Calculated properties

FrV2S4 (Pnnm) by DFT-r2SCAN -> average Bader charge of Fr 0.83 e, average Bader charge of V 1.51 e, average Bader charge of S -0.96 e